PBEsol on HSE06 geometries predicts that Li on Mg's site next to a vacancy of Mg in MgO [Fm-3m] (charge 0, spin 1/2, about C2v symmetry, nucleus: Mg with 6 O at 2.02 to 2.32 Å, 2.32 Å from the atom with the most spin, mean of 4 alike) has a C$_{Q}$(²⁵Mg) of 7.91 MHz and a site spin magnetisation (Voronoi-cell integration) of -0.001 electrons.